Q: What does PBEsol on rescaled r²SCAN geometries give for one additional O atom incorporated in an amorphous W2N matrix (one simulated sample, most stable site, local environment of W at 2.09, 2.16, 2.22 and 2.25 Å, neglecting zero-point motion) (remark: not checked against measurements; a site's energy may be too low, if the glass itself settled; a cell of the glass isn't fully settled; a most stable site has a host atom moved to another place, and a lower one may have been missed; a learned potential made the glass)?
A: The solution energy per atom at the energetically most favourable site, relative to spin-triplet O2(g) is -3.74 eV.

Task: estimate the HSE06 ΔSCF on r²SCAN+rVV10 geometries result for an O atom (bonded to C and Si, and to Hf of the surface) of intact adsorbed Si(OEt)4 on pristine (001) facet of m-HfO2 (0.95 nm⁻² coverage) (remark: not checked against measurements; the surface is metastable, as it has a lower form; partly dissociated, with a bond stretched by over 18%; at best metastable, as a reacted form is lower).
Answer: O 1s binding energy minus that of O attached to C and Si in gas-phase Si(OC2H5)4 0.45 eV